Ba2Ge [Fm-3m], start: HSE06
functional: G0W0@HSE06 (with r2SCAN's spin-orbit coupling added)
spin-orbit-corrected minimum direct gap from HSE06-based G₀W₀: 0.54 eV
difference between the lowest direct and fundamental band gaps (E_dir − Eg) from G₀W₀ on top of HSE06, including SOC: 0.00 eV